## Si-I, defect pair of substitutional tellurium and a silicon vacancy (Te_Si–V_Si), charge 0, spin 1, about C3v symmetry, nucleus: Si with 4 Si at 2.36 Å, 3.95 Å from the atom with the most spin, mean of 3 alike
DD-PBE0 on HSE06 geometries results
remark: the ground state is unsure; the isotropic part lacks core polarization
isotropic ²⁹Si hyperfine coupling a: -8.32 MHz
axial ²⁹Si hyperfine coupling b (A∥ = a + 2b): -1.53 MHz

## amorphous In-Ga-Zn oxide (In:Ga:Zn = 3:2:1), O atom (bonded to 3 In; 3.18 Å from the defect) at an O vacancy (charge +2; the missing O was bonded to 3 In and 1 Ga; nearest metals In at 2.3 Å, In at 2.4 Å, Ga at 2.4 Å, In at 2.5 Å and Ga at 3.7 Å)
r2SCAN meta-GGA results
remark: such values missed their lab check; a learned potential made the glass
quadrupole coupling C_Q of ¹⁷O: 4.83 MHz
field-gradient asymmetry η: 0.54

## missing O atom with F added near the Al₂O₃/4H-SiC(0001) interface, depth 0.8 Å in a-Al₂O₃ from interface 1, on Si-face 4H-SiC (0001)
r2SCAN meta-GGA results
remark: one site in one model; includes a wider rearrangement of the stack; not checked against measurements
binding energy (positive if bound) relative to interstitial F 2.8 Å into the amorphous Al2O3 (Fermi level at mid-gap of 4H-SiC): 1.42 eV
binding energy (positive if bound) relative to interstitial F 2.8 Å into the amorphous Al2O3 (Fermi level at the CBM of 4H-SiC): -1.15 eV

## Ge4Se3S (space group P-1), interstitial O, an ordered alloy
HSE06 hybrid DFT results
distance from the O atom to its nearest neighbour, Ge (charge 0): 1.73 Å
distance from the O atom to its nearest neighbour, Ge (charge -2): 1.92 Å

## *CH₃ → *CH₂ + *H over Rh(100)
rev-vdW-DF2 results
remark: not checked against measurements
reaction energy (each species adsorbed separately): -0.22 eV

## an O vacancy with added N near the interface of amorphous HfO2 on amorphous InGaZn4O7, 0.9 Å into the amorphous InGaZn4O7 from interface 2
TASK results
remark: one site in one model; a metastable level in HSE06; the glass itself may hold the carrier; the defect moves or rebonds away from this site; includes a wider rearrangement of the stack; the same calculation in HSE06 missed its lab check
transition level above valence band of amorphous InGaZn4O7 (+4/+3): 1.40 eV

## amorphous SiOCN with 11% H (modelled as Si40O40N18C10H14), reaction Si-O + CH3OH → Si-OCH3 + H-O of one molecule with one Si-O bond, at one 1.62 Å bond picked as typical, with the attacked Si bonded to 2 O and 2 N, and the leaving O to 2 Si at an angle of 130° to the bond
PBE0-D3(BJ) on r2SCAN+rVV10 geometries results
remark: the same calculation in r2SCAN+rVV10 missed its lab check on reaction energies; the glass is a bond-switching model
reaction energy (from the free gas and the empty glass, negative if favourable): 1.21 eV

## bare Mo(110) slab, surface Mo atom (bonded to H and 10 Mo, and to Si of the adsorbate; level with the adsorbate-free surface's top heavy atom; one of 2 alike) beside reacted SiH2(NEt2)2 (split into C8H21N2Si (on Mo) and H (on Mo)), surface coverage 0.65 nm⁻²
PBEsol ΔSCF on r2SCAN+rVV10 geometries results
remark: its lab check passed, but had no case like this; other products may be lower
core-level Mo 3d5/2 binding energy (from the Fermi level, calibrated to one measured line): 227.57 eV
core-level Mo 3d5/2 binding-energy shift (relative to the substrate's own line): -0.33 eV

## m-O₂Zr, defect pair of calcium replacing zirconium and fluorine replacing oxygen (Ca_Zr–F_O), charge 0, spin 1/2, on the O site with 3 Zr at a mean 2.09 Å, about C1 symmetry, nucleus: O with 1 O at 2.13 Å and 4 Zr at 2.22 to 2.35 Å, 2.13 Å from the atom with the most spin
r2SCAN on HSE06 geometries results
remark: this charge is never the stable one
quadrupole coupling eQVzz/h of ¹⁷O: -5.68 MHz
net spin on the atom (in its Voronoi cell): 0.360 electrons

## homogeneous gas reaction in which WH₃(O)F and SiH₄ swap ligands to yield WH₄(O) and SiH₃F
CCSD(T)//ωB97X-D3(BJ) (ωB97X-V for some structures) results
remark: not checked against measurements; the saddle lies below the separated products; its basis overbinds saddles with such heavy atoms, so the barrier is probably too low
activation enthalpy at 298 K (from separated reactants, singlet path): 51.1 kJ/mol

## amorphous-phase GeS₂, reaction S-S + H2O → S-OH + H-S of one molecule with one S-S bond, at one typical 2.05 Å bond, attacked S bonded to 1 S and 1 Ge, leaving S bonded to 1 S and 1 Ge at 101° to the bond
r2SCAN+rVV10 results
remark: this method missed its lab check on reaction energies; a learned potential made the glass
free energy of reaction (each gas at 1 bar, 25 °C): 1.16 eV
free energy of reaction (each gas at 1 bar, 400 °C): 1.73 eV
free energy of reaction (each gas at 1 bar, 900 °C): 2.44 eV

## amorphous ternary oxide containing gallium and zinc in a mole ratio of 1 to 1, Ga atom (with a share of the trapped electrons; neighbours O at 1.87, 1.92 and 2.12 Å; nearest metal Ga at 2.59 Å; 4.32 Å from the defect) at interstitial H (charge -1; as a hydroxyl; nearest metals Zn at 2.2 Å, Zn at 2.4 Å, Ga at 2.5 Å, Ga at 3.0 Å and Ga at 3.0 Å)
r2SCAN ΔSCF results
remark: not checked against measurements; a learned potential made the glass; metals trap two of the electrons; includes a lasting rearrangement of the glass; without the cell's charged background, about 0.2 eV higher per unit of positive charge
core-level Ga 2p binding-energy shift (relative to its element's mean in the defect-free film): 0.06 eV

## solid Mn(hfac)2(H2O)2, ordered model of a disordered molecular solid, C2/c symmetry, primitive-cell Z = 2
r2SCAN-D4//rev-vdW-DF2 results
remark: the same calculation in rev-vdW-DF2 missed its lab check on differences between like compounds
static sublimation energy (no vibrations): 184.2 kJ/mol
sublimation enthalpy at 298 K (estimated as the static energy minus 2RT): 179.3 kJ/mol
D4 dispersion part of the static sublimation energy: 63.6 kJ/mol

## rutile (O₂Ti), iron replacing titanium (Fe_Ti), charge -1, spin 5/2, about D2h symmetry, nucleus: Fe with 6 O at 2.00 to 2.02 Å, part of the defect and with the most spin
r2SCAN on HSE06 geometries results
net spin on the atom (in its Voronoi cell): 4.148 electrons

## cesium adatom on a free-standing trigonal-prismatic (2H) WSe₂ monolayer
HSE06 hybrid DFT results
remark: such sites, shapes and spins missed their lab check
net spin moment (charge +1): 0.0 μB
distance from the Cs atom to its nearest neighbour, Se (charge +1): 3.70 Å
height of the Cs atom above the sheet's outer atomic plane (charge +1): 3.16 Å
Bader charge of the Cs atom (charge +1): 0.92 e

## amorphous ternary oxide containing gallium and zinc in a mole ratio of 1 to 2, Zn atom (bonded to 4 O; 3.54 Å from the defect) at an O vacancy (charge +2; the missing O was bonded to 1 Ga and 2 Zn; nearest metals Zn at 2.0 Å, Ga at 2.0 Å, Zn at 2.2 Å, Ga at 3.2 Å and Zn at 3.2 Å)
r2SCAN meta-GGA results
remark: not checked against measurements; a learned potential made the glass; includes a lasting rearrangement of the glass; without the cell's charged background, about 0.2 eV higher per unit of positive charge; with the core hole its sign may differ
initial-state Zn 1s binding-energy shift (relative to its element's mean in the defect-free film): 0.12 eV
initial-state Zn 1s binding-energy shift (relative to the same atom without the defect): 0.14 eV

## 4L GaSe (AbbA/BccB/CbbC/BccB), site letters run upward through the stack, cations lowercase and anions uppercase
DFT-LDA results
remark: not checked against measurements
mean electrostatic potential at layer 2's atoms minus layer 1's (from the bottom): -22.3 mV
mean electrostatic potential at layer 3's atoms minus layer 2's (from the bottom): 1.1 mV
mean electrostatic potential at layer 4's atoms minus layer 3's (from the bottom): -10.0 mV

## NTa (space group P6̄2m), sulfur interstitial defect (Sᵢ), S on the N site with the host atom pushed off it, p(H₂S) = p(H₂) = 1 bar, assuming no compound formation
RPBE on rescaled r2SCAN geometries results
remark: not checked against measurements; the small cell strains the interstitial, raising its energy
log10 of the solubility in S atoms per host atom (100 °C): -66.2
log10 of the solubility in S atoms per host atom (400 °C): -37.9
log10 of the solubility in S atoms per host atom (800 °C): -24.6

## reaction Ni(iPr-dad)2* → Ni(CH3CH(CH3)NCHCHNC(CH3)CH3)(iPr-dad)* + H* on Ni/Si-terminated NiSi(111) precovered with 3.9 CH3 per nm², 1.54 nm² cell, iPr-dad: 1,4-diisopropyl-1,4-diazabutadiene
RPBE//rev-vdW-DF2 results
remark: any barrier to entering the layer is left out
energy of the transition state relative to the gas-phase reactant: 2.09 eV

## *CF₂O → *CF₂ + *O over Ir(100)
harmonic transition-state theory on rev-vdW-DF2 results
remark: this method missed its lab check on barriers
log10 of the forward rate constant in s⁻¹ (200 °C): 7.2
log10 of the forward rate constant in s⁻¹ (300 °C): 8.1
log10 of the forward rate constant in s⁻¹ (400 °C): 8.8
log10 of the backward rate constant in s⁻¹ (300 °C, per site at unit coverages): 5.7
log10 of the reaction probability per collision from the gas (300 °C): -3.3

## alpha-Al2O3 (space group R-3c), C on O's site next to Si on Al's site, charge +1, spin 1, about C1 symmetry, nucleus: Si with 5 O at 1.78 to 1.92 Å and 1 C at 1.83 Å, part of the defect, 1.83 Å from the atom with the most spin
r2SCAN on HSE06 geometries results
net spin on the atom (in its Voronoi cell): 0.000 electrons

## Ge(001)–GeO₂ interface, Ge atom (bonded to 1 O at 1.79 Å and 3 Ge at 2.47 to 2.51 Å; 1.5 Å from the defect's centre; 0.9 Å into the amorphous GeO2 from the interface) at an O vacancy (charge 0; 1.5 Å into the amorphous GeO2 from the interface) in a stack
PBEsol ΔSCF on HSE06 geometries results
remark: atoms' shifts narrowly missed their lab check; one small model of the interface
core-level Ge 2p binding-energy shift (relative to the same atom without the defect): -0.14 eV
initial-state part of the Ge 2p shift (relative to the same atom without the defect): 0.15 eV
final-state (screening) part of the Ge 2p shift (relative to the same atom without the defect): -0.29 eV

## a regular Si-O bond near the interface of monoclinic HfO2(001) on amorphous SiO2, 0.6 Å into the amorphous SiO2 from interface 2, total charge 0, reaction: Si-O + H2 → Si-H + H-O
r2SCAN+rVV10 results
remark: one path at one site in one model; the bonds that change differ from those named; not checked against measurements
forward barrier: 3.04 eV
reverse barrier: 0.87 eV
reaction energy (final less initial state): 2.16 eV

## dissociation of Al(CH₃CH(CH₂)CH₃)3* into Al(CH₃CH(CH₂)CH₃)2* and CH₃CH(CH₂)CH₃* on Al-terminated NiAl(100)
r2SCAN+rVV10//rev-vdW-DF2 results
remark: this method puts whole depositions too far uphill
reaction energy (each species adsorbed separately): -1.02 eV